monoclinic Au2Ge2BiSb (Pm) by HSEsol (remark: doubtful: it relaxed to a cell whose proportions differ from the given one's by over 8%; without LO-TO splitting) => highest zone-center phonon frequency 162 cm⁻¹
inverse perovskite Ti3InN, +4.5% uniaxial strain along [001] by GGA-PBEsol => volume 14.4 Å³ per atom
rhombohedral perovskite KNbO3 by HSE => calculated band gap 3.86 eV
rhombohedral VSe2 (R3m), at 4 GPa by HSE06+D3(BJ) => volume 17.6 Å³ per atom